* Sc2Pd3Sn2 [R3m], (11-20) surface, 6.8 Å film: HISS calculated band gap 0.00 eV